- ScAl<sub>3</sub> in Pm-3m, L1_2 structure, at 8 GPa hydrostatic pressure, uniaxial tension along [100], other stresses relaxed, stress and strain measured from the pressurized state: RPBE (remark: not checked against measurements; in r2SCAN an instability sets in before the peak) tensile σ<sub>ideal</sub> (first true-stress peak) 23.9 GPa, nominal tensile strain at the stress maximum 47.5 %
- GaAs in F-43m, ordered substitutional alloy with B occupying 1/8 of the Ga sites, neutral Ga<sub>7</sub>BAs<sub>8</sub> supercell, space group F-43m, uniaxial tension along [111], all other stress components relaxed: r²SCAN (remark: not checked against measurements; the structure may change to another form before the highest stress; the functionals may not fail in the same way; earlier instabilities weren't tested; the guest probably rearranges at a first, lower peak) ideal tensile strength (a later, higher peak of the true stress) 11.3 GPa
- Al<sub>2</sub>Pt in Fm-3m, fluorite structure, [111] tension at a constant hydrostatic pressure of 8 GPa, other stress components relaxed, stress and strain relative to the hydrostatic state: PBEsol (remark: not checked against measurements; in r2SCAN an instability sets in before the peak) tensile σ<sub>ideal</sub> (first true-stress peak) 22.9 GPa, nominal tensile strain at the stress maximum 32.5 %
- Σ3 (111)[1-10] symmetric tilt grain boundary in fcc Ag, T = 0 K, tension ⊥ GB, fixed transverse cell, 12-site bicrystal, min. width 2.9 Å, GB–GB distance 14 Å, E<sub>cut</sub> = 450 eV: r²SCAN (remark: not checked against measurements; usually a few % past an instability) maximum normal stress in a first-principles tensile test 13.1 GPa
- fcc Cu bicrystal with Σ9 (114)[1-10] symmetric tilt grain boundaries, T = 0 K, tension ⊥ GB, fixed transverse cell, 54-site bicrystal, min. width 2.5 Å, GB–GB distance 12 Å, E<sub>cut</sub> = 450 eV: PBEsol (remark: not checked against measurements; a lower structure of the boundary may exist; the cell's two boundaries interact; a rearranged structure's, as it gave way in part first, so it may depend much on the loading steps; usually a few % past an instability) maximum normal stress in a first-principles tensile test 19.5 GPa
- Sn replacing Au at the Σ7 (321)[-111] symmetrical tilt grain boundary in face-centred cubic Au, tin at an areal density of one atom per 0.32 nm² of interface, tensile loading normal to the interface at 0 K, no transverse strain allowed, 44-site bicrystal with a minimum width of 5.1 Å and interfaces 12 Å apart: r²SCAN (remark: not checked against measurements; usually a few % past an instability) maximum normal stress in a first-principles tensile test 8.0 GPa
- Ni3Al in Pm-3m, L12 structure, in tension along [100], other stresses relaxed: PBEsol (remark: this method missed its lab check; in PBEsol an instability sets in before the peak) tensile σ<sub>ideal</sub> (first true-stress peak) 39.7 GPa, theoretical strength as a fraction of the modulus of elasticity E 0.274
- Al<sub>3</sub>Ni in Pnma, Fe3C-type structure (c < a < b), uniaxial tension along [010]: RPBE (remark: the same calculation in r2SCAN missed its lab check; in r2SCAN an instability sets in before the peak) tensile σ<sub>ideal</sub> (first true-stress peak) 12.4 GPa
- SiC in P6<sub>3</sub>mc, wurtzite-type, stretched along [10-10] with transverse and shear stresses relaxed to zero: PBEsol (remark: the same calculation in r2SCAN missed its lab check) tensile σ<sub>ideal</sub> (first true-stress peak) 54.6 GPa
- GaSb in F-43m, [211] tensile deformation with full transverse and shear relaxation: r²SCAN (remark: this method missed its lab check) tensile σ<sub>ideal</sub> (first true-stress peak) 9.99 GPa, theoretical strength as a fraction of the modulus of elasticity E 0.113
- the Σ5 (310)[001] symmetric tilt grain boundary in CsCl-type NiAl, pulled along its normal at 0 K with the lateral lattice held, 112-site bicrystal 5.7 Å across at its narrowest with boundaries 13 Å apart, 450 eV cutoff: r²SCAN (remark: not checked against measurements; usually a few % past an instability) maximum normal stress in a first-principles tensile test 21.2 GPa
- In<sub>2</sub>O<sub>3</sub> in Ia-3, cubic bixbyite, relaxed uniaxial tension in the [110] direction: HSE06 on r2SCAN geometries (remark: the same calculation in r2SCAN missed its lab check; earlier instabilities weren't tested) ideal tensile strength estimated at the r2SCAN peak strain 16.1 GPa
- ZrC in Fm-3m, [100] tensile deformation with full transverse and shear relaxation: PBEsol (remark: the same calculation in r2SCAN missed its lab check; in r2SCAN an instability sets in before the peak) tensile σ<sub>ideal</sub> (first true-stress peak) 33.3 GPa
- BeSe in F-43m, [110] tensile deformation with full transverse and shear relaxation: HSE06 on r2SCAN geometries (remark: the same calculation in r2SCAN missed its lab check) ideal tensile strength estimated at the r2SCAN peak strain 16.2 GPa
- Pt<sub>2</sub>Si in I4/mmm, [001] tensile deformation with full transverse and shear relaxation: r²SCAN (remark: this method missed its lab check; in r2SCAN an instability sets in before the peak) tensile σ<sub>ideal</sub> (first true-stress peak) 35.3 GPa, theoretical strength as a fraction of the modulus of elasticity E 0.210
- ZnO in P6<sub>3</sub>mc, wurtzite-type, stretched along [2-1-13] with transverse and shear stresses relaxed to zero: r²SCAN (remark: this method missed its lab check) tensile σ<sub>ideal</sub> (first true-stress peak) 20.2 GPa, theoretical strength as a fraction of the modulus of elasticity E 0.171
- InP in F-43m, ordered substitutional alloy with Bi occupying 1/8 of the P sites, neutral In<sub>8</sub>P<sub>7</sub>Bi supercell, space group F-43m, uniaxial tension along [111], all other stress components relaxed: r²SCAN (remark: not checked against measurements; earlier instabilities weren't tested) tensile σ<sub>ideal</sub> (first true-stress peak) 10.6 GPa, nominal tensile strain at the stress maximum 15 %, ideal tensile strength change (σ<sub>alloy</sub> − σ<sub>host</sub>)/σ<sub>host</sub> -15.9 %
- Al<sub>3</sub>Nb in I4/mmm, D022, uniaxial [100] tension under a fixed hydrostatic pressure of 8 GPa, all other stress components relaxed, stress and strain taken as increments from the hydrostatic state: RPBE (remark: not checked against measurements; in r2SCAN an instability sets in before the peak) tensile σ<sub>ideal</sub> (first true-stress peak) 24.1 GPa, nominal tensile strain at the stress maximum 14.5 %
- AlN in F-43m, [111] tensile deformation with full transverse and shear relaxation: r²SCAN (remark: this method missed its lab check) tensile σ<sub>ideal</sub> (first true-stress peak) 43.2 GPa, theoretical strength as a fraction of the modulus of elasticity E 0.095
- Ni3Sn4 in C2/m, Ni3Sn4-type structure, axes b < c < a, β = 105°, in tension along [001], other stresses relaxed: PBEsol (remark: the same calculation in r2SCAN missed its lab check) tensile σ<sub>ideal</sub> (first true-stress peak) 7.37 GPa
- InAs in F-43m, [210] tensile deformation with full transverse and shear relaxation: RPBE (remark: the same calculation in r2SCAN missed its lab check) tensile σ<sub>ideal</sub> (first true-stress peak) 8.50 GPa
- Ru in P63/mmc, ordered alloy with P on 1 of 16 Ru sites, neutral Ru15P cell of symmetry Pm, in tension along [0001], other stresses relaxed: PBEsol (remark: not checked against measurements; the cell distorts with no load, and only one orientation of that was followed; earlier instabilities weren't tested; the pure host has one before its peak) tensile σ<sub>ideal</sub> (first true-stress peak) 33.6 GPa, nominal tensile strain at the stress maximum 11 %, ideal tensile strength change (σ<sub>alloy</sub> − σ<sub>host</sub>)/σ<sub>host</sub> -29.6 %